Compound, Case, Theory, Remark, ¹⁷O quadrupolar coupling constant C_Q [MHz], Quadrupolar asymmetry parameter ηQ
non-crystalline InGaZnO4, "O atom (bonded to 1 In, 2 Ga and 1 Zn; 2.88 Å from the defect) at an O vacancy holding one H (charge +1; as H on metal; the missing O was bonded to 1 In, 1 Ga and 2 Zn; nearest metals Zn at 2.1 Å, Ga at 2.1 Å, In at 2.1 Å, Zn at 2.3 Å and Zn at 3.3 Å)", r2SCAN, such values missed their lab check; a learned potential made the glass, 2.80, 0.04